DFT results

Al4NP3 (11-20) surface [R3m, rhombohedral], 7.4 Å thick film by r²SCAN -> ionization potential (IP) 5.86 eV
Tl4Br3At [Cmmm, orthorhombic] by HISS -> computed largest E_g near the Fermi energy 2.635 eV, computed energy of the lowest unoccupied state relative to the highest occupied state 2.635 eV
HfPt9Sn2 [P4/mmm, tetragonal], neutral Pt vacancy (site 3 of 4), 24-atom cell, chemical potentials of the pure elements by r²SCAN -> E_form 0.96 eV
FeCo3Ga4 [P4/mmm, tetragonal], Ga-site Al (next to 4 Co and 4 Fe), 25% Al-doped by r2SCAN+SOC (remark: doubtful: the result may owe much to the strain of another method's geometry) -> density of states within about 0.4 eV of the Fermi energy 0.632 states/eV per atom, total spin moment m_s of the cell 3.111 μ_B, largest local magnetic moment (spin contribution) 2.138 μ_B